First-principles data

BaCaPCl (R3m) was studied in r²SCAN+rVV10, where its volume equals 29.8 Å³ per atom.

Within r2SCAN, YAg(SO₄)₂ (R3̄, rhombohedral) is found to have a nearest neighbours (S–O) of 1.45 Å, a nearest neighbours (Y–O) of 2.26 Å and a nearest neighbours (Ag–O) of 2.88 Å.

Bi₃B₆O₁₄ (P1, triclinic) was studied in r2SCAN, where its energy above hull equals 76 meV/atom, its cohesive energy equals 5.72 eV/atom, its density equals 6.21 g/cm³ and its formation energy with spin-orbit coupling equals -2.013 eV/atom.

Mg4ZrAg (P4/mmm) was studied in r2SCAN, where its permittivity at 633 nm (ε1) equals -4.6 and its permittivity at 633 nm (ε2) equals 27.

Ba₂In₂Bi₂As (C2/m, monoclinic) was studied in r²SCAN+rVV10, where its energy of formation equals -0.74 eV per atom.

Within r²SCAN+rVV10, K2BiAuCl6 (P1) is found to have a theoretical band gap of 3.59 eV.

Within r2SCAN, Sr₃PuO₆ (R3̄, rhombohedral) is found to have an electron density of states mass of 16 m_e, an effective density of conduction states at 300 K of 1.7e+21 per cm³, a distance to the next conduction band of its spin of 0.00 eV, a distance to the conduction bottom of the other spin of 0.60 eV, a hole mass of 16 m_e and a hole density of states mass of 7.8 m_e.

BaO₆H₄ (P1, triclinic) was studied in HSE06, where its theoretical least direct gap equals 5.25 eV and its theoretical band gap with spin-orbit coupling equals 5.15 eV.

Within r²SCAN shifted to the HSE06 gap, Gd₃NSe₃ (Pnma, orthorhombic) is found to have a theoretical onset above band gap of 0.40 eV, an onset of direct absorption at 10 per μm of 2.91 eV, a direct absorption at 589 nm of 0.33 per μm and an efficiency of an ideal solar cell 0.5 μm thick by direct absorption of 14.7 %.

Rh₃Si₂ (P3̄m1, trigonal) was studied in r2SCAN, where its interband ε2 (3 eV) equals 11 and its interband ε2 (5 eV) equals 9.1.

Within r²SCAN+rVV10 shifted to the HSE06 gap, K2CaHfSe4 (P2/m) is found to have a theoretical onset above band gap of 0.23 eV, an onset of direct absorption at 10 per μm of 3.24 eV, a direct absorption at 589 nm of 1.9 per μm and an efficiency of an ideal solar cell 0.5 μm thick by direct absorption of 19.9 %.

Within r²SCAN+U+rVV10, VBrCl₃ (P2₁/m, monoclinic) is found to have an electron mass (at 10° from [101]) of 22 m_e, an electron mass (along b) of 24 m_e and an electron mass (at 26° from the normal to the bc plane) of 38 m_e.

Ti5Ta5Ge6 (Amm2) was studied in r2SCAN, where its electrons per atom (filled shells, Ge 4p) equals 3.1 and its band centre from the Fermi level (filled shells, Ge 4p) equals -3.61 eV.

rock-salt praseodymium monobismuthide was studied in r²SCAN+rVV10, where its mean Bader basin volume (Pr) equals 23.6 Å³ and its mean Bader basin volume (Bi) equals 45.8 Å³.

Within r²SCAN+U+rVV10 shifted to the HSE06 gap, RbCdCrBr₆ (P312, trigonal) is found to have a refractive index at 589 nm (across c) of 1.95 and a refractive index at 589 nm (along c) of 1.90.

Within r2SCAN, UCoAl (P6̄2m, hexagonal) is found to have a mean Bader charge (U) of 1.01 e, a mean Bader charge (Co) of -2.05 e and a mean Bader charge (Al) of 1.04 e.

Ag3BiS3 (R3c) was studied in HSE06, where its theoretical band gap equals 1.60 eV.

Within r2SCAN, ScMoRh₆ (P4/mmm, tetragonal) is found to have a states at the Fermi level of 0.55 per eV per atom.

Rh₂ZrSn (Pmmn, orthorhombic) was studied in r2SCAN, where its states at Fermi level with spin-orbit coupling equals 0.50 per eV per atom.

Within r2SCAN, SrCuF₆ (R3̄m, rhombohedral) is found to have a quadrupole coupling size (Cu) of 1.78 MHz, a highest NQR line (Cu) of 1.01 MHz, a field gradient Vzz (F) of 22.1 ×10²¹ V/m² and a field gradient's asymmetry (F) of 0.23.

Within r2SCAN, YSc₃Ru₂ (P4/mmm, tetragonal) is found to have an electrons per atom (filled shells, Y 4d) of 2.2, a band centre from the Fermi level (filled shells, Y 4d) of -0.99 eV, an electrons per atom (filled shells, Sc 3d) of 1.8, a band centre from the Fermi level (filled shells, Sc 3d) of -1.76 eV, an electrons per atom (filled shells, Ru 4d) of 7.6 and a band centre from the Fermi level (filled shells, Ru 4d) of -1.95 eV.

Within r2SCAN, Ba₂NiRuGa₆ (R3̄m, rhombohedral) is found to have an electrons per atom (filled shells, Ga 4s) of 1.3, a band centre from the Fermi level (filled shells, Ga 4s) of -6.39 eV, an electrons per atom (filled shells, Ga 4p) of 2.2 and a band centre from the Fermi level (filled shells, Ga 4p) of -3.03 eV.

Sc₅Co₄Au (P4/mmm, tetragonal) was studied in r2SCAN (remark: metallic, and in good metals electrons carry most of the heat), where its bulk over shear modulus equals 1.74, its longitudinal sound speed equals 5.22 km/s, its transverse sound speed equals 2.98 km/s, its mean sound speed equals 3.31 km/s, its Debye temperature equals 388 K and its minimum lattice thermal conductivity equals 0.97 W/(m K).

MgSn₂Te₃ (Fddd, orthorhombic) was studied in r²SCAN+rVV10, where its electron mass (along a) equals 0.17 m_e, its electron mass (along c) equals 0.29 m_e and its electron mass (along b) equals 0.32 m_e.